Computed values

| crystal | symmetry | system | method | remark | strain enthalpy at 20% tensile strain [meV atom⁻¹] | strain enthalpy at 22.5% tensile strain [meV atom⁻¹] |
|---|---|---|---|---|---|---|
| elemental ruthenium | Fm3̄m, no. 225 | constant hydrostatic P = −2 GPa, tension ∥ [111], other σ_ij relaxed, σ and ε referenced to the state under P alone | r²SCAN | past the first instability in r2SCAN | 591.3 | 691.5 |